Calculated properties

Formula  Space group  Method  Result
C6H6N2O2Te  P-1  rVV10  mean atomic volume 11.4 Å³/atom
Pd3In  Pm-3m  DFT-LDA  single-crystal elastic constant C44 80.54 GPa; νH 0.378; longitudinal sound velocity vl (polycrystalline) 4.670 km s⁻¹; transverse sound velocity vt of the polycrystalline aggregate 2.066 km s⁻¹; elastic Debye temperature θD 280.3 K